Calculated properties

BaIn₂As₂ [P2/m, #10], point defect Se_As (site 2 of 4), 1 in 16 by rev-vdW-DF2 (remark: doubtful: it includes the strain energy of another functional's geometry) -> substitution energy -0.46 eV
HgWO4 [C2/c], Al substituting for Hg, 1 in 4 by HSE06 (remark: doubtful: it includes the strain energy of another functional's geometry) -> substitution energy -3.49 eV
Au₂Sn₂Sb [Cmc2₁, #36], point defect Pb_Sn (next to 3 Au and 1 Sb), 1 in 12 by r²SCAN+rVV10 (remark: doubtful: it includes the strain energy of another functional's geometry) -> substitution energy 0.05 eV
TiTa₂NbCo₈ [Cm, #8], point defect Hf_Ta (next to 12 Co, 3 Ta and 1 Ti), 1 in 6 by PBEsol (remark: doubtful: it relaxed to a cell whose proportions differ from the given one's by over 8%) -> substitution energy -0.39 eV